[HSE06] WAlO4 in Cmmm, (010) surface, 6.6 Å film: work function φ = 5.19 eV
[HSE06] (110)-oriented cubic NiPdSb surface in F-43m, No. 216, 8.3 Å slab: electronic DOS in a window of about ±0.2 eV centered on the Fermi energy = 0.525 states/eV per atom
[HSE06] (001)-oriented orthorhombic AlCuNi surface in Cmcm, No. 63, 5.7 Å slab (remark: doubtful): electronic DOS in a window of about ±0.2 eV centered on the Fermi energy = 0.283 states/eV per atom
[r2SCAN+D3(BJ)] trigonal Bi2S2Sb4Te7 in P3m1, No. 156, Se atom occupying a Te lattice site (site 5 of 7), 1/21 substitution (remark: doubtful: the cells may differ in a second way, such as a distortion that only some of them made, so their differences needn't come from the stated change): energy of substitution = -0.38 eV
[r2SCAN+SOC] trigonal InLaPd in P31m, No. 157, neutral Pd antisite on the La site, vs. pure elements, 27 atoms/cell (remark: doubtful: it includes the strain energy of another functional's geometry): E_form = 2.24 eV
[r²SCAN] CdZn5SeTe5 in P3m1, neutral Cu interstitial, 36-atom cell, from the pure elements: E_form = 2.49 eV
[HSE06] (100)-oriented tetragonal Cu3Rh surface in I4/mmm, No. 139, 7.3 Å slab: electronic DOS in a window of about ±0.2 eV centered on the Fermi energy = 0.214 states/eV per atom
[r²SCAN] (010)-oriented monoclinic Cd5S2SeTe2 surface in Cm, No. 8, 4.3 Å slab: conduction band minimum below the vacuum level = 3.49 eV
[r²SCAN] tetragonal AgMg2Pt9 in P4/mmm, No. 123, In atom occupying a Mg lattice site, 1/8 substitution: electronic DOS in a window of about ±0.4 eV centered on the Fermi energy = 0.736 states/eV per atom
[PBEsol] cubic NpSb in Fm-3m, No. 225: cell length a = 6.121 Å, crystal density = 10.39 g/cm³, mean nearest-neighbour distance = 3.060 Å, average distance d_avg from Np to the 6 nearest atoms = 3.060 Å; vs measured: a = 6.254 Å (NaCl type)
[PET-MAD-S 1.6 (machine-learned potential)] Ba3Zn4Ge2 in C2/m: cell volume per atom = 27.8 Å³/atom
[HISS+SOC] monoclinic HfS2Se4Sn2 in C2/m, No. 12, isolated sheet, 1-layer-thick film: conduction band minimum below the vacuum level = 5.37 eV
[r2SCAN+SOC] chalcostibite CuS2Sb, Li atom occupying a Sb lattice site, 1/8 substitution: calculated largest gap near E_F = 0.769 eV, calculated ε(lowest unoccupied) − ε(highest occupied) = 0.000 eV; vs measured: undoped CuS2Sb (Pnma): band gap 1.5 eV
[PET-OMat-S (machine-learned potential)] monoclinic Co4GeNi3RuSi3 in Pm, No. 6: cell volume per atom = 11.3 Å³/atom
[HSE06] tetragonal Nb5Ta2Ti in I4/mmm, No. 139: electronic DOS in a window of about ±0.4 eV centered on the Fermi energy = 1.251 states/eV per atom
[r²SCAN] perovskite GeO3Zn in Pnma, No. 62, Sn atom occupying a Ge lattice site, 1/8 substitution: calculated largest gap near E_F = 2.619 eV, calculated ε(lowest unoccupied) − ε(highest occupied) = 2.619 eV